Calculations on the gas-phase ion-pair formation e⁻ + Rh(MeCp)(C2H4)2 → Rh(MeCp)(C2H4)⁻ + C2H4⁺ + e⁻ with ωB97M-V//ωB97X-D3(BJ) (remark: not checked against measurements) yield a thermochemical onset at 0 K of 10.83 eV.

Calculations on the gas-phase dissociative ionization e⁻ + Ta(NtBu)(OH)3 → Ta(OH)3 + NtBu⁺ (rearranged) + 2 e⁻ with PBE0-D3(BJ)//ωB97X-D3(BJ) (remark: not checked against measurements) yield a thermochemical onset at 0 K of 11.81 eV.

With r2SCAN-D4//ωB97X-D3(BJ), we obtain for the gas-phase dissociative electron attachment e⁻ + Ti(NMe2)(OH)3 → Ti(OH)3⁻ + NMe2 (remark: not checked against measurements) a thermochemical onset at 0 K of 2.96 eV.

With ωB97M-V//ωB97X-D3(BJ), we obtain for dissociative electron attachment to gas-phase SbO₂ yielding SbO⁻ + O (remark: not checked against measurements) a thermochemical onset at 0 K of 1.50 eV.

With PBE0-D3(BJ)//ωB97X-D3(BJ), we obtain for Cl⁻ formation from gaseous SiH₂FCl by electron-induced ion-pair dissociation, leaving SiH₂F⁺ (remark: not checked against measurements) a thermochemical onset at 0 K of 9.46 eV.

Calculations on the gas-phase dissociative ionization e⁻ + AlF3(thf) → AlF2(thf)⁺ + F + 2 e⁻ (thf: tetrahydrofuran) with ωB97M-V//ωB97X-D3(BJ) (remark: not checked against measurements) yield a thermochemical onset at 0 K of 12.84 eV.

With PBE0-D3(BJ)//ωB97X-D3(BJ), we obtain for the gas-phase dissociative ionization e⁻ + BMe2(OiPr) → BMe(OiPr)⁺ + CH3 + 2 e⁻ (remark: not checked against measurements) a thermochemical onset at 0 K of 9.73 eV.

With ωB97M-V//ωB97X-D3(BJ), we obtain for the gas-phase electron-impact dissociative ionization SrBr + e⁻ → Br⁺ + Sr + 2e⁻ (remark: not checked against measurements) a thermochemical onset at 0 K of 15.18 eV.